DFT results

Task: estimate the r2SCAN result for KAuAl2O4 [P-6m2] (1 + 1 superlattice).
Answer: formation energy -2.2 eV/atom

Q: What does r2SCAN give for TiIr2 [C2/m]?
A: The formation energy is -0.8 eV/atom.

Task: estimate the MACE-MPA-0 (machine-learned potential) result for Fe3Co2Ir2Cu [P4mm] (1 + 1 superlattice).
Answer: VRH shear modulus G 74.47 GPa, Hill Young's modulus EH 198.8 GPa, highest Γ-point phonon frequency of the simulation cell 253.4 cm⁻¹, Poisson's ratio (Voigt–Reuss–Hill average) 0.335, longitudinal sound velocity vl (polycrystalline) 4.979 km/s and shear sound speed (polycrystalline) 2.481 km/s

Task: estimate the PET-MAD-S 1.6 (machine-learned potential) result for V4C2SnGe [P-3m1] (2 + 2 superlattice).
Answer: compression modulus 147 GPa

Q: What does PBEsol+SOC give for MnCoNi2 [P4/mmm]?
A: The mean density of states in a window of roughly ±0.4 eV centred on EF is 1.374 states/eV per atom, the maximum local spin moment is 2.615 μ_B and the maximum absolute local orbital moment is 0.032 μ_B.

Q: What does SCAN+rVV10 give for ordered Cs0.5Rb0.5ZnSb [P-3m1]?
A: The computed band gap is 0.5 eV.

Q: What does PBEsol give for MgTaPt2 [P4/mmm]?
A: The compression modulus is 179 GPa.

Q: What does SevenNet-0 (machine-learned potential) give for OsCoSn4 [I422]?
A: The volume per atom is 20 Å³/atom.

Q: What does HSE06 give for Sr2BiBr [R-3m]?
A: The ρ is 5.028 g/cc, the avg. NN distance rNN is 3.331 Å, the cell parameter a is 4.866 Å, the c-axis length is 22.43 Å and the average distance d_avg from Bi to the 6 nearest atoms is 3.285 Å.

Task: estimate the PBEsol result for TiPdGe [Pnma] (remark: doubtful: the average over energy may be far from the value at the Fermi level itself, and can even change the other way).
Answer: mean density of states in a window of roughly ±0.4 eV centred on EF 0.467 states/eV per atom

Q: What does AM05 give for Zn3Co [I4/mmm] (remark: doubtful: it includes the strain energy of another functional's geometry)?
A: The formation energy is -0.1 eV/atom.

Task: estimate the r2SCAN result for ordered Ti0.75Hf0.25 [P63/mmc].
Answer: computed band gap 0.0 eV